Formula & Space group & Case & Theory & Remark & Result \\
\hline
polar orthorhombic (Pca21) HfO2 with Mg on 6.25% of the cation sites and Nb on 12.5% of the cation sites & - & stress-free, one quasi-random Hf26Nb4Mg2O64 cell, uniform polarization reversal with the polar and spacer layers swapping roles & r²SCAN+rVV10 & this method missed its lab check; real films switch at far lower fields & intrinsic coercive field from the maximum slope of the switching path, forward 10.5 MV/cm; E$_c$ (intrinsic, max. path slope, backward) 12.2 MV/cm \\
AlI$_2$ adsorbed on the mixed aluminum/cobalt-terminated (110) face of CoAl already covered with 6.6 chlorine atoms per square nanometer & - & 0.91 nm² cell & r²SCAN+rVV10//rev-vdW-DF2 & the same calculation in rev-vdW-DF2 missed its lab check on clean surfaces; an adsorbed state may be short-lived; the slab's lower magnetic state isn't used & formation energy w.r.t. Al(s) + HI(g) + H$_2$(g) -3.52 eV \\
wurtzite GaN & P63mc & Mn on Ga's site next to interstitial Be, charge +2, spin 2, about Cs symmetry, nucleus: Mn with 4 N at 1.93 to 2.21 Å, part of the defect and with the most spin & DD-PBE0 on HSE06 geometries & transition-metal guests' couplings missed their lab check; the orbital term is left out, and may be large & isotropic ⁵⁵Mn HFC a$_{iso}$ -79.3 MHz; uniaxial hyperfine parameter b of manganese-55 (defined by A∥ = a + 2b) -21.7 MHz \\
HfZrO4 & Pc & Al on Zr's site next to Al on Zr's site, polar orthorhombic phase, Hf and Zr in alternate (001) planes, charge -1, spin 1/2, about C1 symmetry, nucleus: Hf with 7 O at 2.06 to 2.33 Å, 3.48 Å from the atom with the most spin & PBEsol on HSE06 geometries & this charge is never the stable one & Voronoi atomic spin population ρ 0.000 electrons \\
monoclinic zirconium oxide & P2$_1$/c & $\mathrm{V_{O}}$-$\mathrm{Ge_{Zr}}$ associate, charge +1, spin 1/2, on the O site with 3 Zr at a mean 2.09 Å, about C1 symmetry, nucleus: Zr with 7 O at 2.06 to 2.28 Å, 3.72 Å from the atom with the most spin & r²SCAN on HSE06 geometries & this charge is never the stable one & quadrupolar coupling constant of ⁹¹Zr -20.6 MHz; Voronoi atomic spin population ρ 0.005 electrons \\
adsorbate-free GaAs(110) & - & etch step *Ga + *AsH2 + HCl(g) → *Ga-Cl + AsH3(g) (HCl turning AsH2 into AsH3; once the site has reacted with 2 HCl), 1.35 nm² cell & r²SCAN+rVV10 & its k-points omit Γ, so the gap may be too wide & lowest unoccupied energy level of the slab relative to vacuum after the reaction step and removal of any gaseous product -4.72 eV \\
polar Pca2₁ HfO$_2$ with cation-site fractions of 3.12% Sr and 6.25% Ta & - & stress-free, one quasi-random Hf29Ta2SrO64 cell & HSE06 on r²SCAN+rVV10 geometries & not checked against measurements & calculated band gap E$_g$ (counting any defect levels) 5.29 eV \\
vitreous Si$_4$O$_5$N$_2$ & - & reaction Si-N + HBr → Si-Br + H-N of one molecule with one Si-N bond, at one 1.73 Å bond picked as typical, with the attacked Si bonded to 2 O and 2 N, and the leaving N to 3 Si at angles of 123° and 125° to the bond & r²SCAN+rVV10 & not checked against measurements; a learned potential made the glass & encounter complex energy relative to the infinitely separated molecule and glass 0.86 eV \\
amorphous Ga2O3 & - & O atom (bonded to 3 Ga at 1.86 to 1.93 Å) (the highest in coupling of 3 such), defect-free, quenched sample 5 & HSE06 on r²SCAN geometries & such values missed their lab check; a learned potential made the glass & electric quadrupole coupling constant C_Q of the O-17 nucleus 6.82 MHz \\
Ta(N(CH$_3$)$_2$)5(NH$_3$)(a) → Ta(N(CH$_3$)$_2$)5(NH$_2$)(a) + H(a) on N-terminated epsilon-TaN(10$\bar{1}$1) & - & - & rev-vdW-DF2 & this method missed its lab check; further bonds break past the saddle & forward activation barrier from the adsorbed reactant 0.89 eV \\
antimonselite (antimony(III) selenide) & - & $\mathrm{Hf_{Sb}}$ center, on the 4c site with 5 Se neighbours at a mean 2.84 Å & hybrid DFT (HSE06) & spin-orbit coupling matters here, and is left out; less sure for a partly filled d or f shell; this method missed its lab check & transition level ε(+/−) measured from the VBM 1.25 eV; transition level ε(+/−) measured down from the CBM 0.20 eV \\
amorphous In-Ga-Zn oxide (In:Ga:Zn = 1:3:2) & - & O atom (bonded to 2 Ga and 1 Zn; 2.66 Å from the defect) at an O vacancy (charge +2; the missing O was bonded to 1 In and 2 Ga; nearest metals In at 2.2 Å, Ga at 2.4 Å, Ga at 2.8 Å, Ga at 2.9 Å and Zn at 3.0 Å) & HSE06 on r²SCAN geometries & such values missed their lab check; a learned potential made the glass & electric quadrupole coupling constant C_Q of the O-17 nucleus 3.88 MHz \\
aluminum nitride (AlN) & - & $\mathrm{N_{i}}$-$\mathrm{Y_{Al}}$ associate, charge +2, spin 1/2, about C1 symmetry, nucleus: N with 1 N at 1.19 Å, 1 Al at 1.88 Å and 1 Y at 2.35 Å, part of the defect and with the most spin & DD-PBE0 on HSE06 geometries & - & ¹⁴N Fermi contact hyperfine constant 15.7 MHz; ¹⁴N dipolar HFCC A$_{dip}$ (A∥ = A$_{iso}$ + 2A_dip) 30.1 MHz; ¹⁴N nuclear quadrupole coupling constant 4.74 MHz; Voronoi atomic spin population ρ 0.528 electrons \\
a-GaZnO (Ga:Zn = 5:1) & - & Zn atom (bonded to 5 O and 1 H; to 6 O without the defect; 2.05 Å from the defect) at interstitial H (charge -1; as H on metal; nearest metals Ga at 1.6 Å, Zn at 2.0 Å, Ga at 3.1 Å, Zn at 3.1 Å and Zn at 3.2 Å) & HSE06 on r²SCAN geometries & such values missed their lab check; a learned potential made the glass; usually not the lowest form at this charge; includes a lasting rearrangement of the glass & zinc-67 quadrupolar coupling C_Q -14.7 MHz \\
4H-silicon carbide & - & $\mathrm{Ga_{C}}$ center, 4H polytype, hexagonal (h) C site, charge +2, 3 unpaired electrons & HSE06 (partly with r²SCAN force constants) + T-matrix & not checked against measurements; the defect's scattering is probably a little low; a charged defect's resonance can depend on the cell's size; leaves out scattering by the defect's spin or reorientation; from a small supercell, whose images affect the defect strongly & minimum resonant phonon-scattering frequency, sharp or broad, from the phase shifts δ(ω) 4.0 THz \\
ferroelectric orthorhombic hafnium dioxide & - & $\mathrm{Ti_{Hf}}$ center, charge -1, spin 1/2, about C1 symmetry, nucleus: O with 1 Ti at 2.03 Å and 2 Hf at 2.10 Å, 2.03 Å from the atom with the most spin & hybrid DFT (HSE06) & the electron may be partly the host's own & p-projected spin magnetization within the atom's PAW sphere -0.002 electrons \\